Within r²SCAN, orthorhombic Zn2GaTaN4 (zinc gallium tantalum nitride) (space group Pmn21) is found to have a C44 of 65.2 GPa, a C55 of 67.9 GPa and a C66 of 69.0 GPa.

Within r²SCAN+U and HSE06, rhombohedral CaMn2SnO6 (calcium manganese tin oxide) (space group R3) is found to have a C11 of 287 GPa, a C12 of 138 GPa, a C13 of 88.3 GPa, a C33 of 184 GPa, a C44 of 61.0 GPa and a C14 of 7.9 GPa.

Within r²SCAN and HSE06, orthorhombic InB4O7 (space group Pmn21) is found to have a C44 of 89.0 GPa, a C55 of 119 GPa and a C66 of 111 GPa.

MoO(PO4) (space group Cc) was studied in r²SCAN+U and HSE06, where its C44 equals 28.7 GPa, its C55 equals 76.9 GPa, its C66 equals 48.2 GPa, its C15 equals -67.2 GPa, its C25 equals 1.7 GPa and its C35 equals -24.9 GPa.